Computed values

* Mg4Bi in P-3m1: hybrid DFT (HSE06) mean atomic volume 25.0 Å³/atom
* La2 Sb1 Te1 in P4/mmm, tetragonal: hybrid DFT (HSE06) (remark: doubtful: it includes the strain energy of another functional's geometry) formation energy from the elements -1.71 eV atom⁻¹
* Ag2 Cs1 F3 in Immm, orthorhombic: PET-MAD-S 1.6 (machine-learned potential) (remark: without LO-TO splitting) highest phonon wavenumber at q = 0 (without LO–TO splitting) 303 cm-1
* Ga2 N2 V5 Zr1 in Amm2, orthorhombic: hybrid DFT (HSE06) formation energy from the elements -0.77 eV atom⁻¹
* TaMnCoAl in F-43m: PBEsol+DMFT largest paramagnetic-state d-shell local moment at long times 0.109 μB, largest instantaneous d-electron local moment 1.720 μB
* Al5 Sb3 Se3 in Pmm2, orthorhombic: DFT (PBEsol) (remark: without LO-TO splitting) highest phonon wavenumber at q = 0 (without LO–TO splitting) 403 cm-1
* Be3 Hg4 Se2 Te5 in R3m, rhombohedral: DFT (PBEsol) lowest ω_opt(Γ) (< 0 if imaginary) 14.16 cm-1
* ScCuIn in F-43m, on the lattice of ScZnIn: r2SCAN+rVV10 electronic density of states near the Fermi level (within about 0.2 eV) 1.082 states/eV per atom, average Fermi velocity 2.908 10⁵ m/s